Calculated properties

When a freestanding HfO2 membrane with (001) faces and 6 cation layers, derived from the tetragonal P42/nmc polymorph ((a, b, c) = (3.6, 3.6, 5.2) Å for indexing, 2:1 Cl-for-O exchange on both faces, 1 O replaced per face per 25 Å² cell) is calculated with r²SCAN+rVV10 (remark: not checked against measurements; the film left that phase as it relaxed, and what it became depends on the search), the excess stress per surface in the direction of the 5.04 Å cell edge (positive values tensile) is -6.73 N/m, the excess in-plane normal force per unit width per face perpendicular to the 5.04 Å cell edge (positive in tension) is -10.64 N/m and the magnitude of the excess shear force per unit length per face along the 5.04 Å cell edge is 0.26 N/m.

When a free-standing (101) film of 8 cation layers cut from polar orthorhombic (Pca21) Hf0.5Zr0.5O2 (polar axis c, Hf and Zr in alternate planes, with 1 × (O replaced by NH) on each face per 37 Å² cell) is calculated with r²SCAN+rVV10 (remark: not checked against measurements; includes the effect of the field from its faces' net charge), the excess stress per surface in the direction of the 5.04 Å cell edge (positive values tensile) is -3.27 N/m, the excess in-plane normal force per unit width per face perpendicular to the 5.04 Å cell edge (positive in tension) is 1.65 N/m and the magnitude of the excess shear force per unit length per face along the 5.04 Å cell edge is 0.35 N/m.